When Cu₂(HCO₃)(NO₃)₃ (P2₁, no. 4) is calculated with r2SCAN+U+rVV10, the incompressibility is 23 GPa.

When NaBeN (sodium beryllium nitride) (Cmce, no. 64) is calculated with DFT-r2SCAN, the average volume per atom is 11 Å³ per atom.

When Mg₃HfBe₂B₂₆ (magnesium hafnium beryllium boride) (P1̄, no. 2) is calculated with r2SCAN+rVV10, the average volume per atom is 8 Å³ per atom.

When Ba₄Ti₄Ge₅O₂₂ (C2/m, no. 12) is calculated with DFT-HSE06, the net spin moment is 0.0 μB/atom.

When Np₄Zr₅C₅N₄ (I4/mmm, no. 139) is calculated with DFT-r2SCAN, the highest magnetic moment on any atom is 2.55 μB, the magnetization is 0.00 T, the magnitude of the spin polarization at the Fermi level is 0.00 % and the min(E_non-FM) − E_FM is -9 meV per magnetic atom.

We ran DFT-r2SCAN on TiW₅Ge₂ (titanium tungsten germanide) (Pmma, no. 51) and found that its average volume per atom is 16 Å³ per atom.

We ran DFT-r2SCAN on KLa₄SiTe₄ (R3̄m, no. 166) and found that its incompressibility is 40 GPa.

We ran r2SCAN+rVV10 on Al₂Te₂Se (Cc, no. 9) and found that its formation energy from the elements is -0.7 eV atom⁻¹.